1. rutile GeO₂ in P4₂/mnm, substitutional Pt impurity at the Ge site, net spin 1 μB at charge +1 and 0 μB at charge 0: r2SCAN (remark: such energies were too low in their lab check) vertical photoluminescence energy for electron capture at charge +1 1.86 eV, optical ionization energy (vertical) for hole detrapping from charge +1 0.65 eV